Computed values

amorphous InGaZnO4, In atom (bonded to 6 O; 3.69 Å from the defect) at an O vacancy holding one H (charge -1; as H on metal; the missing O was bonded to 1 In, 1 Ga and 1 Zn; nearest metals In at 1.5 Å, Ga at 1.6 Å, Ga at 2.6 Å, Ga at 3.5 Å and Ga at 3.6 Å); HSE06 on r2SCAN geometries (remark: such values missed their lab check, which had only other elements; a learned potential made the glass; the structure isn't a minimum in HSE06; metals trap two of the electrons, and in HSE06 such forms are almost never as stable as charge +1); quadrupole coupling C_Q of ¹¹⁵In: -113 MHz
a-SiO2 with a surface OH coverage of 4.1 per nm², reaction O-H* + SiH4 → O-SiH3* + H2, 1.45 nm² cell, gas at 10 Pa; transition-state theory on ωB97M-V//r2SCAN+rVV10 (remark: r2SCAN+rVV10 missed its lab check on sticking probabilities; one patch of a glass that a learned potential made; the slab has a lower form); Arrhenius activation energy of the reaction from the adsorbed state (250 °C): 1.64 eV; log10 of the rate constant of the reaction from the adsorbed state in s⁻¹ (250 °C): -5.1; log10 of the reverse rate constant in s⁻¹ (250 °C): -13.7; log10 of the reaction probability per collision (250 °C): -16.8
Ru (0001), bare, reaction [C4H11O3P]* + Ru(dmbd)(CO)3 → [C4H11O3P]Ru(dmbd)(CO)2* + CO (Ru(dmbd)(CO)3 = tricarbonyl(2,3-dimethylbutadiene)ruthenium) at a full inhibitor layer of butylphosphonic acid (bound by BuPO3H2 → PC4H10O3* + ½ H2; 5.7 per nm²), less one molecule per cell,, 1.57 nm² cell; r2SCAN+rVV10 (remark: a spectator ligand has slipped on or left its metal; the reference layer relaxed to a lower form); reacting Ru-O distance at the transition state: 2.35 Å; reacting Ru-C distance at the transition state: 2.91 Å
monoclinic HfO2, tantalum-on-hafnium substitution (Ta_Hf), charge 0, spin 1/2, about C1 symmetry, nucleus: Hf with 7 O at 2.04 to 2.24 Å, 3.42 Å from the atom with the most spin; r2SCAN on HSE06 geometries; net spin on the atom (in its Voronoi cell): 0.011 electrons